Simulation summary

Ca-doped tetragonal (P42/nmc) HfO2 with Ca on 6.25% of cation sites and compensating vacancies on 3.12% of O sites, clamped to the polar phase's (001) plane at -2% biaxial strain, in its own lowest orientation, one quasi-random Hf30Ca2O62 cell by DFT (PBEsol) (remark: not checked against measurements; the tetragonal cell is distorted, and is tetragonal only on average) → mean electronic dielectric constant 5.03
amorphous InGaZnO_x (In/Ga/Zn molar ratio 1/3/2), Ga atom (bonded to 4 O; 2.91 Å from the defect) at an O vacancy holding one H (charge -1; as H on metal; the missing O was bonded to 1 In, 1 Ga and 2 Zn; nearest metals Ga at 1.5 Å, Zn at 1.9 Å, Zn at 2.6 Å, In at 2.7 Å and Ga at 3.6 Å) by LAK on r2SCAN geometries (remark: such values missed their lab check; a learned potential made the glass; it may ionize in a larger cell; metals trap two of the electrons, and in HSE06 such forms are almost never as stable as charge +1) → ⁷¹Ga quadrupole coupling constant (C_Q) 15.2 MHz
a-SiO2 (4.1 OH/nm²), surface O atom (bonded to Si, and to Si of the adsorbate; accepting an H bond from O; 1.2 Å below the adsorbate-free surface's top heavy atom) beside reacted SiH2 (inserted into a surface Si-O bond), coverage 0.69 per nm² by PBEsol ΔSCF on r2SCAN+rVV10 geometries (remark: its lab check passed, but had no case like this; one small patch, and a learned potential made the glass; the surface is metastable, as it has a lower form; other products may be lower) → O 1s core-electron binding energy (CEBE) from the adsorbate-free substrate's vacuum level on a scale anchored to one measured line 538.33 eV, ΔBE(O 1s) vs. the substrate peak 0.17 eV
gaseous V(NMe2), name: (dimethylamido)vanadium by r2SCAN-D4//ωB97X-D3(BJ) (remark: the triplet is spin-contaminated, so the true gap may differ much) → electronic energy of the S = 1 state relative to the S = 2 state 0.70 eV